tetragonal Pb₃CdSe₄ in P4/mmm, no. 123, -4.5% uniaxial strain along [110] by GGA-PBEsol => density of states within about 0.2 eV of the Fermi level 0.061 states/eV per atom, energy relative to the unstrained cell 26.82 meV/atom, uniaxial stress, positive in tension -7.551 GPa
hexagonal LuLiO₂ in P6₃/mmc, no. 194 by MACE-MPA-0 (machine-learned potential) => volume 14 Å³ per atom
triclinic PdPtNi₂Si₄ in P1, no. 1, P1 order with 67% unlike pairs by r²SCAN => formation energy -0.5 eV per atom
cuprite (cuprous oxide), +6.75% shear strain between [110] and [001] by DD-r2SCANH => theoretical smallest direct gap 1.725 eV [observed: unstrained Cu2O (Pn-3m): band gap 2.2 eV (direct)]